Crystal, Space group, System, Functional, Density of states within about 0.4 eV of the Fermi level [states/eV per atom]
YNiCuCd, #160, -, DFT-r2SCAN, 0.575
Ti6ZnSn, #123, (2+2) SL, DFT-PBEsol, 1.286